DFT results

* amorphous-phase InGaZnO4, In atom (bonded to 6 O; 3.76 Å from the defect) at an O vacancy holding one H (charge -1; as H on metal; the missing O was bonded to 1 In, 1 Ga and 1 Zn; nearest metals In at 1.8 Å, Zn at 1.9 Å, Ga at 2.1 Å, In at 2.7 Å and In at 3.5 Å): LAK on r2SCAN geometries (remark: such values missed their lab check, which had only other elements; a learned potential made the glass; it may ionize in a larger cell; metals trap two of the electrons, and in HSE06 such forms are almost never as stable as charge +1) quadrupole coupling C_Q of ¹¹⁵In 103 MHz